Simulation summary

α-cristobalite SiO₂(101) surface with 4.9 single silanol groups/nm², reaction O-H* + AsCl3 → O-AsCl2* + HCl (first ligand exchange), 1.63 nm² cell / transition-state theory on r2SCAN+rVV10 (remark: this method missed its lab check on barriers) / log10 of the rate of crossing the barrier in s⁻¹ (from the gas at 1 Torr, per free site, 100 °C) -4.8 / log10 of the rate of crossing the barrier in s⁻¹ (from the gas at 1 Torr, per free site, 200 °C) -3.7 / log10 of the rate of crossing the barrier in s⁻¹ (from the gas at 1 Torr, per free site, 300 °C) -3.0 / log10 of the rate of crossing the barrier in s⁻¹ (from the gas at 1 Torr, per free site, 400 °C) -2.5 / log10 of the rate constant of crossing the barrier in s⁻¹ (from the adsorbed state, 100 °C) -0.2 / log10 of the rate constant of crossing the barrier in s⁻¹ (from the adsorbed state, 200 °C) 2.3
(111) face of germanium capped with hydrogen atoms, reaction SnCl2(g) + H* → SnHCl2* (insertion in a surface bond) at a surface Ge atom, 1.25 nm² cell / transition-state theory on RPBE//r2SCAN+rVV10 (remark: not checked against measurements) / log10 of the rate of crossing the barrier in s⁻¹ (from the gas at 1 Torr, per free site, 300 °C) -11.9 / log10 of the rate of crossing the barrier in s⁻¹ (from the gas at 1 Torr, per free site, 400 °C) -9.9 / log10 of the rate of crossing the barrier in s⁻¹ (from the gas at 1 Torr, per free site, 500 °C) -8.4